Simulation summary

compound  symmetry  functional  remark  net magnetic moment μ [Bohr magnetons per atom]
InAsO4  Cmcm  DFT-HSE06  -  0.00
CdRu2Tm3  #123  DFT-r2SCAN  4f moments left out  0.00
MoBi7Ag8F32  #12  r2SCAN0  the magnetic order is undecided  0.06
LaCaN4  #5  DFT-r2SCAN  -  0.00
RuAl8Be8Si7N24  #1  DFT-r2SCAN  -  0.00
AgIrS2O8  #12  r2SCANh  -  0.00
NbCu2NaS4  #40  DFT-r2SCAN  -  0.00
Fe4YGe2  #58  r2SCAN+rVV10  -  1.39